Computed values

| crystal | symmetry | case | functional | N(E) within ~0.4 eV of EF [states/eV per atom] |
|---|---|---|---|---|
| orthorhombic Al6Ni5Pt | #65 | neutral C interstitial, 36-atom supercell | HISS | 0.241 |